Task: estimate the r2SCAN meta-GGA result for Ni₉PbGe₂ (space group P3̄m1, no. 164) (remark: doubtful: the average over energy may be far from the value at the Fermi level itself, and can even change the other way).
Answer: density of states N(E) averaged over approximately EF ± 0.4 eV 0.721 states/eV per atom

Q: What does HSE06 hybrid DFT give for Sr₃Mg₂Zn₇ (space group C2/m, no. 12)?
A: The density of states N(E) averaged over approximately EF ± 0.4 eV is 0.428 states/eV per atom.

Q: What does HSE12s give for Hf substituting for Nb (next to 3 C and 3 N) in Zr3Nb2CN4 (space group Cm) (1 in 6)?
A: The density of states N(E) averaged over approximately EF ± 0.4 eV is 0.298 states/eV per atom.

Q: What does mBEEF give for SrAg₃Se₃ (space group R3̄, no. 148)?
A: The density of states N(E) averaged over approximately EF ± 0.4 eV is 0.681 states/eV per atom.

Task: estimate the GGA-PBEsol result for Nb₇Ir₆ (space group R3̄m, no. 166).
Answer: density of states N(E) averaged over approximately EF ± 0.4 eV 0.851 states/eV per atom, Hill-averaged shear modulus GH 128.2 GPa, Hill-averaged Young's modulus 332.1 GPa, elastic stiffness constant C11 477.5 GPa, elastic stiffness constant C12 167.1 GPa and elastic stiffness constant C13 168.5 GPa

Task: estimate the HSE06 hybrid DFT result for ZrZn₃ (space group P6₃/mmc, no. 194).
Answer: density of states N(E) averaged over approximately EF ± 0.4 eV 0.326 states/eV per atom

Task: estimate the r2SCAN meta-GGA result for the point defect Pt_Ir in IrNi₂ (space group I4/mmm, no. 139) (11.1% Pt-doped).
Answer: density of states N(E) averaged over approximately EF ± 0.4 eV 1.601 states/eV per atom

Task: estimate the GGA-PBEsol result for the point defect Zr_Hf in ordered Hf₀.₂Ti₀.₈N (space group I4/mmm, no. 139) (site fraction 1/5).
Answer: density of states N(E) averaged over approximately EF ± 0.4 eV 0.408 states/eV per atom